First-principles data

Task: estimate the HSE06 result for the (100) surface plane of tetragonal YIr2GaSi in No. 129 (10.2 Å film).
Answer: calculated band gap 0.00 eV

Q: What does HSE06 give for the (001) surface plane of monoclinic SrPO3F in No. 14 (3.4 Å film)?
A: The surface energy is 0.27 J/m².

Q: What does rev-vdW-DF2 give for monoclinic InGaAlTe3 in No. 8?
A: The atomic volume is 32.5 Å3/atom.

Q: What does r2SCAN+SOC give for the (110) surface plane of tetragonal Sc3Zr in No. 123 (6.8 Å film)?
A: The density of electronic states g(E) within roughly 0.2 eV on either side of the Fermi level is 2.067 states/eV per atom.

Q: What does r2SCAN give for an Al_Ga[0] center in orthorhombic ordered Sc0.25Ga0.25Al0.5N in No. 65 (32-atom cell, from the pure elements)?
A: The E_f is -2.70 eV.

Task: estimate the HSE06 result for the (11-20) surface of WC-type ZrSe in P-6m2 (5.3 Å film) (remark: doubtful: it includes the strain energy of another functional's geometry).
Answer: surface energy 1.42 J/m²

Task: estimate the HSE06 result for TiV2Mn in Immm (remark: doubtful: it includes the strain energy of another functional's geometry).
Answer: formation energy from the elements 0.21 eV/atom

Task: estimate the PBEsol result for InAl4As4Sb in Cm.
Answer: hole effective mass mh* harmonically averaged over directions 0.218 m0

Task: estimate the vdW-DF result for PtPd3As in C2/m.
Answer: density of electronic states g(E) within roughly 0.4 eV on either side of the Fermi level 0.498 states/eV per atom

Q: What does r2SCAN+D3(BJ)-ATM give for a neutral Mg vacancy in CsMg2Zn2As3 in Pmmm (32-atom cell, from the pure elements)?
A: The E_f is 3.06 eV.

Task: estimate the r2SCAN0 result for a Ni_Ge center in α-quartz GeO2 (16.7% Ni).
Answer: calculated width of the largest electronic gap close to EF 1.834 eV, calculated gap between the highest occupied and lowest unoccupied levels 1.834 eV, total spin magnetic moment of the cell 4 Bohr magnetons and largest local magnetic moment (spin contribution) 2.151 Bohr magnetons
When undoped GeO2 (hexagonal, quartz type, P3121) is measured, the band gap is 6.6 eV.

Task: estimate the r2SCAN result for a Mn_Cr center in cubic NaCaCrH6 in No. 216 (1 in 4).
Answer: cell length a 7.208 angstrom, average nearest-neighbor distance at the 6-coordinate dopant site 1.632 angstrom and lattice volume change on a per-atom basis -1.054 %

Q: What does HSE06 give for the (110) surface plane of tetragonal TiTaMoAl in No. 99 (11.5 Å film)?
A: The density of electronic states g(E) within roughly 0.2 eV on either side of the Fermi level is 0.520 states/eV per atom.

Q: What does r2SCAN give for a v_V[0] center (next to 8 V) in cubic V3W in No. 225 (32-atom cell)?
A: The density of electronic states g(E) within roughly 0.4 eV on either side of the Fermi level is 1.307 states/eV per atom.

Task: estimate the r2SCAN result for triclinic Pt3Pd7 in No. 2.
Answer: density of electronic states g(E) within roughly 0.4 eV on either side of the Fermi level 1.593 states/eV per atom

Q: What does PBEsol give for tetragonal Mn2FeSi in No. 139 (remark: doubtful)?
A: The density of electronic states g(E) within roughly 0.4 eV on either side of the Fermi level is 0.925 states/eV per atom, the electron spin polarization in an energy window around EF is 73.02 % and the largest local magnetic moment (spin contribution) is 2.329 Bohr magnetons.

Q: What does LDA give for a v_Cu[0] center in tetragonal V2PdCu in No. 123 (32-atom cell, from the pure elements) (remark: doubtful: it includes the strain energy of another functional's geometry)?
A: The E_f is 2.21 eV.

Task: estimate the PBEsol result for a C_i[0] center in tetragonal WPtAl in No. 119 (24-atom cell, from the pure elements).
Answer: E_f 1.19 eV

Q: What does PET-OMat-S (machine-learned potential) give for monoclinic Ag3PTe2S2 in No. 7 (remark: doubtful: the cell and its end members may not have kept one structure)?
A: The formation energy referenced to the Pmn21 phases of Ag3PS4 and Ag3PTe4 is 11.81 meV atom⁻¹.

Task: estimate the PBEsol result for a neutral La interstitial in La4Pt3Au in Pmm2 (32-atom cell, from the pure elements) (remark: doubtful).
Answer: E_f 2.25 eV

Q: What does r2SCAN+SOC give for a Te_As center (site 1 of 2) in monoclinic ordered NbAs0.25P0.75 in No. 8 (1 in 4) (remark: doubtful: it includes the strain energy of another functional's geometry)?
A: The substitutional energy is 1.48 eV.

Q: What does HSE06 give for rhombohedral YSc4Al3N8 in No. 160 (remark: doubtful: it includes the strain energy of another functional's geometry)?
A: The formation energy from the elements is -1.65 eV/atom.

Task: estimate the r2SCAN result for As substituting for O (2-fold site) in Ba5V5O14 in P-3m1 (1 in 14).
Answer: substitutional energy 4.36 eV

Q: What does r2SCAN give for a Ge_In center in cubic UNi4In in No. 216 (1 in 4) (remark: doubtful: it includes the strain energy of another functional's geometry)?
A: The substitutional energy is -0.56 eV.